Calculated properties

With r2SCAN+rVV10, we obtain for Co2Zr25Br48 (R3m) a volumetric mass density of 5.58 g/cm³, an E_compound − E_competing phases of 84 meV/atom and an E_coh per atom of 4.46 eV atom⁻¹.
With r2SCANh, we obtain for BaSr3Te2Se2 (R-3m) an atomic volume of 35.8 Å^3/atom.
With r2SCAN meta-GGA, we obtain for rhombohedral erbium oxyfluoride an incompressibility of 160 GPa.
Calculations on Mg25Al2O28 (C2/m) with r2SCAN meta-GGA yield a volumetric mass density of 3.60 g/cm³, an E_compound − E_competing phases of 47 meV/atom and an E_coh per atom of 5.32 eV atom⁻¹.
Calculations on Cd11Zn4AlPTe15 (Cm) with HSEsol yield an E_f of -0.53 eV atom⁻¹.
Calculations on the (210) surface of B2 RhGa (Pm-3m) with r2SCAN meta-GGA yield a work function of 4.59 eV.
Calculations on LaIr3O6 (C2/m) with r2SCAN meta-GGA yield an incompressibility of 146 GPa.
With r2SCAN meta-GGA, we obtain for the He interstitial (He_i) in Ce2AsO2 (P63/mmc) a binding energy Eb of one inserted He atom of -0.65 eV, a lattice volume expansion due to a single helium interstitial of 2.2 Å^3 and a M_tot(host cell + one He atom) − M_tot(host cell) of 0.06 μB.
Calculations on SrCa3Se4 (Pm-3m) with r2SCAN+rVV10 yield a net magnetic moment μ of 0.00 μB per atom.
Calculations on FrTh2As3 (P-6m2) with r2SCAN+rVV10 yield a G of 24 GPa and a modulus of elasticity of 63 GPa.
Calculations on InSb3O6 (P-1) with HSE06 hybrid DFT yield a net magnetic moment μ of 0.00 μB per atom.
With r2SCAN meta-GGA, we obtain for Ti6N7 (P-3m1) a G of 178 GPa and a modulus of elasticity of 442 GPa.
Calculations on Ti4C3As (P63/mmc) with r2SCAN meta-GGA yield an incompressibility of 214 GPa.
Calculations on ordered In0.2Al0.8N (Cmc21) with r2SCAN meta-GGA yield a volumetric mass density of 4.32 g/cm³, an E_compound − E_competing phases of 24 meV/atom and an E_coh per atom of 5.38 eV atom⁻¹.
Calculations on the (01-12) facet of lithium hexafluoroaurate (R-3) with r2SCAN+rVV10 yield an ionization potential (semilocal DFT) of 9.99 eV and an electron affinity at the semilocal level of 7.37 eV.
Calculations on CuTa12Mo11O48 (P1) with r2SCAN+U yield a maximum local moment m_max of 1.71 μB, a magnetisation μ0M of 0.01 T and an energy change from FM to the most stable non-FM ordering of -63 meV per magnetic atom.
With DFT (PBEsol), we obtain for the (0001) surface of BaCu2Ga (R-3m) (another cut) a surface formation energy of 0.79 J/m^2.
With HSE06 hybrid DFT, we obtain for GdHO (Pnma) a calculated Eg of 3.85 eV.
Calculations on substitutional P on the S site (PS) in CuZnBeGaS4 (P2221) with r2SCAN+rVV10, against HSE06's band edges yield an acceptor level above the VBM of 1.18 eV, an energy separation between the deepest defect level and the nearest band edge of 1.18 eV and a classical energy barrier to non-radiative capture at the defect of 4.30 eV.
Calculations on CuIr15O36 (P2/m) with r2SCAN meta-GGA yield an E_f of -0.78 eV atom⁻¹.
With r2SCAN meta-GGA, we obtain for Li2ZnZrO4 (I-4m2) a net magnetic moment μ of 0.00 μB per atom.
With DD-RSH-CAM with spin-orbit coupling, we obtain for tetraindium triselenide (Pnnm) a calculated energy by which the lowest direct gap exceeds the band gap with the DD-RSH-CAM functional of 0.02 eV.
Calculations on Y2BeC2 (I4/mmm) with HSE06 hybrid DFT yield a calculated Eg of 0.00 eV.
With HSE06 with spin-orbit coupling where it matters, averaged at 300 K, over all directions, we obtain for CaBePH (P4/nmm) an avg. mh* at the HSE06 level of 0.64 m_e.